{"compound": "ordered Si₀.₅Ge₀.₅O₂", "space_group": "I4̄, #82", "system": "+1.8% shear deformation between [100] and [001]", "method": "HSEsol", "calculated minimum direct band gap [eV]": 6.781}
{"compound": "cesium lead bromide", "space_group": "Cmcm, #63", "system": "uniaxial [100] strain of +2%", "method": "HSE", "calculated minimum direct band gap [eV]": 3.694, "energy relative to the unstrained structure [meV atom⁻¹]": 1.062, "stress along the uniaxial loading direction (positive for tension) [GPa]": 0.438}
{"compound": "CdZnGeSe₄", "space_group": "I4̄, #82", "system": "-1.5% (001) biaxial strain", "method": "r2SCAN0", "calculated minimum direct band gap [eV]": 2.753}
{"compound": "Ca2ZrTiO6", "space_group": "P4/mmm", "method": "TASK", "calculated minimum direct band gap [eV]": 2.819}
{"compound": "C₁₀H₁₀O₄S₂", "space_group": "P1̄, #2", "system": "P = 2 GPa", "method": "r2SCAN+D3(BJ)", "calculated minimum direct band gap [eV]": 3.235}
{"compound": "HgCd₆Te₇", "space_group": "I4̄m2, #119", "method": "HSE", "calculated minimum direct band gap [eV]": 1.211}
{"compound": "ordered Hf₀.₅Ti₀.₅S₁.₂₅Se₀.₇₅", "space_group": "Pm, #6", "method": "HSE06+D3", "calculated minimum direct band gap [eV]": 0.687}
{"compound": "C7H9N", "space_group": "C2/c", "method": "B1WC", "calculated minimum direct band gap [eV]": 5.139}